Computed values

According to rVV10, a neutral S antisite on the As site (SAs) in gersdorffite-P213 (nickel sulfarsenide) (24-atom cell, from the pure elements) (remark: doubtful: it includes the strain energy of another functional's geometry) has a formation energy of -0.01 eV.

At the DFT (PBEsol) level, a neutral W antisite on the Ti site (WTi) (6-fold site) in Ti$_2$W$_2$C$_3$ [#160] (28-atom cell, from the pure elements) shows a formation energy of 1.39 eV.

At the r²SCAN+SOC level, a neutral missing Ge atom (VGe) in Sc$_3$ZnAl$_3$Ge$_2$ [#157] (27-atom cell, from the pure elements) (remark: doubtful: it includes the strain energy of another functional's geometry) shows a formation energy of 2.43 eV.

At the r²SCAN+SOC level, a neutral missing Nb atom (VNb) (next to 1 Cu and 13 Nb) in Nb$_3$Cu [#129] (32-atom cell, Cu-rich) (remark: doubtful: it includes the strain energy of another functional's geometry) shows a formation energy of 3.04 eV.

At the PET-OMat-S (machine-learned potential) level, a neutral missing Ta atom (VTa) in Ti$_3$TaN [#221] (40-atom cell, from the pure elements) shows a formation energy of 1.62 eV.

At the HSE06 hybrid DFT level, a neutral Zn antisite on the As site (ZnAs) (next to 1 Hf, 2 La and 3 Zn) in LaZnHfAs$_3$ [#11] (24-atom cell, from the pure elements) (remark: doubtful: it includes the strain energy of another functional's geometry) shows a formation energy of 2.52 eV.

At the PET-OMat-S (machine-learned potential) level, a neutral Co antisite on the Pd site (CoPd) in Sc$_3$Co$_2$Pd [#123] (24-atom cell, from the pure elements) shows a formation energy of 1.26 eV.

According to r²SCAN+D3(BJ)-ATM, a neutral missing Zn atom (VZn) in Ca$_3$Ag$_7$Zn$_2$ [#12] (36-atom cell, from the pure elements) (remark: doubtful: it includes the strain energy of another functional's geometry) has a formation energy of 0.73 eV.

According to DFT (PBEsol), a neutral missing W atom (VW) in WSiC$_2$ [#160] (28-atom cell, from the pure elements) has a formation energy of 2.93 eV.

According to DFT (PBEsol), a neutral Cu vacancy (next to 4 As, 2 Cu and 8 Pd) in Pd4Cu3As [I4/mmm] (32-atom cell, from the pure elements) has a formation energy of 0.33 eV.

According to BEEF-vdW, a neutral In-on-Sc antisite in Y3Sc2InN6 [P2/m] (24-atom cell, from the pure elements) has a formation energy of 4.22 eV.

According to r²SCAN-L, a neutral interstitial H atom (H$_{i}$) in RuNiAl$_{12}$ [#38] (28-atom cell, from the pure elements) (remark: doubtful: it includes the strain energy of another functional's geometry) has a formation energy of 0.70 eV.

According to DFT-LDA, a neutral Ga antisite on the Y site (GaY) (6-fold site) in Y$_4$GaN$_3$ [#194] (48-atom cell, from the pure elements) (remark: doubtful: it includes the strain energy of another functional's geometry) has a formation energy of 5.19 eV.

At the WC level, a neutral Pd vacancy in Y2PdGa [Fm-3m] (32-atom cell, from the pure elements) shows a formation energy of 2.03 eV.

According to r2SCAN meta-GGA, a neutral P vacancy (next to 4 In) in In2AlPSb2 [P3m1] (48-atom cell, from the pure elements) (remark: doubtful) has a formation energy of 2.03 eV.

At the r2SCAN meta-GGA level, a neutral missing Mn atom (VMn) in Sc$_2$MnAgC [#123] (30-atom cell, from the pure elements) (remark: not the ground state) shows a formation energy of 2.52 eV.

According to r2SCAN meta-GGA, a neutral Zn vacancy (site 4 of 4) in Hg2Zn4STe5 [Cm] (36-atom cell, from the pure elements) has a formation energy of 2.77 eV.

According to r2SCAN meta-GGA, a neutral Au vacancy (site 3 of 5) in Ca4Au5Si3 [Cm] (36-atom cell, from the pure elements) has a formation energy of 1.55 eV.

According to HSE06 hybrid DFT, a neutral La vacancy (14-fold site) in La5Pd2Au [I4/mcm] (32-atom cell, from the pure elements) (remark: doubtful: it includes the strain energy of another functional's geometry) has a formation energy of 0.93 eV.

According to HSE06 hybrid DFT, the neutral Bi self-interstitial (Bi$_{i}$) in La$_6$P$_3$As$_2$Bi [#12] (36-atom cell, from the pure elements) (remark: doubtful: it includes the strain energy of another functional's geometry) has a formation energy of 2.58 eV.

According to r2SCAN meta-GGA, a neutral missing Pt atom (VPt) in PtAlO$_4$ [#109] (24-atom cell, from the pure elements) has a formation energy of 8.84 eV.

According to WC, a neutral Po vacancy in NaLiPo [P4/nmm] (24-atom cell, from the pure elements) has a formation energy of 3.42 eV.

At the DFT (PBEsol) level, a neutral Ba antisite on the Sr site (BaSr) in BaSr$_2$Ag$_6$ [#191] (27-atom cell, from the pure elements) shows a formation energy of -0.02 eV.

At the r²SCAN+D4 level, a neutral missing Ga atom (VGa) (site 6 of 7) in InGa$_7$P$_5$As$_3$ [#6] (32-atom cell, from the pure elements) shows a formation energy of 4.56 eV.

At the r2SCAN meta-GGA level, a neutral missing F atom (Va$_{F}$) in InMnVF$_6$ [#149] (27-atom cell, from the pure elements) (remark: doubtful: the cells may be in different spin or electronic states, so their differences needn't come from the stated change) shows a formation energy of 4.45 eV.

At the r2SCAN meta-GGA level, a neutral Al antisite on the Ca site (AlCa) in Ca$_3$AuAl$_3$Ge$_2$ [#157] (27-atom cell, from the pure elements) shows a formation energy of 2.40 eV.

According to DFT-LDA, the neutral P self-interstitial (P$_{i}$) in Sr$_2$Pt$_6$BP [#166] (30-atom cell, from the pure elements) (remark: doubtful: it includes the strain energy of another functional's geometry) has a formation energy of -0.03 eV.

According to r2SCAN meta-GGA, a neutral missing C atom (VC) in Hf$_4$CN$_3$ [#12] (48-atom cell, from the pure elements) has a formation energy of 2.42 eV.

According to SevenNet-0 (machine-learned potential), a neutral Ir-on-U antisite in U2IrC2 [I4/mmm] (25-atom cell, from the pure elements) has a formation energy of 1.74 eV.

According to DFT (PBEsol), a neutral missing S atom (VS) (next to 2 La, 1 Na and 3 Sr) in NaSr$_2$LaS$_4$ [#10] (32-atom cell, from the pure elements) has a formation energy of 4.76 eV.

At the DFT (PBEsol) level, a neutral missing Cu atom (VCu) in A-site-ordered perovskite CaCu$_3$Mn$_4$O$_{12}$ (40-atom cell, from the pure elements) shows a formation energy of 2.46 eV.

According to DFT-LDA, a neutral Al vacancy (site 3 of 3) in ScAl2N3 [P-6m2] (48-atom cell, from the pure elements) (remark: doubtful) has a formation energy of 8.01 eV.